wurtzite gallium(III) nitride in P63mc, boron on the gallium site complexed with a gallium self-interstitial, charge 0, spin 1/2, about Cs symmetry, nucleus: Ga with 3 N at 1.93 to 1.95 Å and 1 B at 2.02 Å, 2.74 Å from the atom with the most spin; HSE06 (remark: the isotropic part lacks core polarization); isotropic hf interaction constant a of ⁶⁹Ga: 897 MHz; ⁶⁹Ga anisotropic hyperfine parameter b (A∥ = a + 2b): 62.4 MHz